Crystal & Case & Theory & Remark & Initial-state Zn 1s core-level binding energy shift relative to the Zn average in the defect-free film [eV] & Defect-induced initial-state shift in the Zn 1s binding energy of the same atom [eV] \\
\hline
InGaZnO$_{4}$ in the amorphous phase & Zn atom (bonded to 4 O; 3.36 Å from the defect) at an O vacancy holding two H (charge 0; as two H on metals; the missing O was bonded to 1 In and 2 Ga; nearest metals Ga at 2.0 Å, Ga at 2.0 Å, In at 2.4 Å, Zn at 2.9 Å and Zn at 3.0 Å) & r²SCAN & not checked against measurements; a learned potential made the glass; with the core hole its sign may differ & 0.14 & -0.23 \\